Calculated properties

PBE gives Ag3CdNiSe4 (P-43m) (+1% uniaxial strain along [001]) a D_calc of 5.887 g/cm^3, a mean NN distance of 2.566 Å, a shortest Se–neighbor distance in the first coordination shell of 2.498 Å, a distance from selenium to the furthest atom in its first coordination sphere of 2.797 Å and an average Poisson strain of -0.432 %.
PBEsol predicts that Hf2ZrGeO8 (Pmm2) has a D_calc of 8.354 g/cm^3, a mean NN distance of 2.004 Å, a cell length a of 3.499 Å, a lattice constant b of 3.514 Å, a lattice parameter c of 10.49 Å and a ⟨d⟩ from the Ge site to its 4 NNs of 1.963 Å.
PBEsol predicts that CaRuO3 (I4/mcm) has a D_calc of 5.570 g/cm^3, a mean NN distance of 2.027 Å, a cell length a of 5.462 Å, a lattice parameter c of 7.560 Å and a ⟨d⟩ from the Ca site to its 12 NNs of 2.730 Å.
PBEsol predicts that Cs4ZnCl6 (Im-3m) (+3% uniaxial strain along [001]) has a D_calc of 3.011 g/cm^3, a mean NN distance of 2.815 Å, a shortest Cs–neighbor distance in the first coordination shell of 3.363 Å, a distance from cesium to the furthest atom in its first coordination sphere of 3.429 Å and an average Poisson strain of -0.797 %.